DFT results

LiSrAs [P6_3/mmc, #194] was studied in a fit to the RPA's screening (on r2SCAN's bands), where its inverse range of the screening equals 1.17 Å⁻¹.
Within r²SCAN, Sm6Ge2OsS14 [P3, #143] is found to have a density of 5.59 g/cm³.
CsNb30C15O6 [C2/m] was studied in r²SCAN, where its volume equals 14.6 Å³/atom.
Within r²SCAN, Zr2W3Re [P6_3/mmc, #194] is found to have a bulk modulus of 233 GPa.
Ca4Fe14O25 [C2, #5] was studied in r2SCAN+U, where its volume equals 11.5 Å³/atom.
Within HSE, La6O8(O2) [C2/m, #12] is found to have a computed least direct gap of 5.14 eV and a computed band gap with spin-orbit coupling of 5.13 eV.
Within HSE, Li2CuAlP2 [P-4m2, #115] is found to have a volume of 14.9 Å³/atom.
The (001) surface of V2Mo2O11 [Pmmn] was studied in r²SCAN, where its ionization energy equals 8.12 eV.
Within r²SCAN, CrAlB4 [P6/mmm] is found to have a largest atomic moment of 2.46 μB, a magnetisation of 0.00 T, a size of the spin polarisation at Fermi level of 0.00 % and a lead of parallel spins over the best other order of -95 meV per magnetic atom.
MoPo2O7 [Pmn21] was studied in r2SCAN+rVV10, where its volume equals 15.6 Å³/atom.
MoTeO6 [P-1, #2] was studied in r²SCAN, where its net magnetic moment equals 0.00 μB/atom.
Sr7Cu24CdO32 [Cmmm, #65] was studied in r2SCAN+U, where its density equals 5.48 g/cm³ and its energy above competing phases equals 37 meV/atom.